Simulation summary

r2SCAN+rVV10 predicts that bis(ethylcyclopentadienyl)ruthenium adsorbed on a full inhibitor layer of benzaldehyde (bound by benzaldehyde → benzaldehyde*; 2.2 per nm²), less one molecule per cell, on pristine TiN(100) (simulation cell cross-section 1.78 nm²) has a minimum interatomic distance between C of the adsorbed molecule and Ti of the substrate surface of 2.74 Å, a height of the precursor Ru atom above the topmost heavy atom of the undisturbed layer of 0.9 Å and a Bader net charge of the adsorbate of 0.00 e.